Computed values

- Sc-substituted m-phase Hf₀.₅Zr₀.₅O₂ (P21/c) with a Sc cation fraction of 6.25% and a compensating O-vacancy fraction of 1.56%, epitaxial constraint: polar phase (111), biaxial strain +1%, orientation of lowest energy for this phase, 1 SQS, Hf₁₅Zr₁₅Sc₂O₆₃: r2SCAN+rVV10 mean Bader charge on Sc atoms 2.10 e, mean Bader charge on Hf atoms 2.71 e, mean Bader charge on Zr atoms 2.67 e, mean Bader charge on O atoms -1.35 e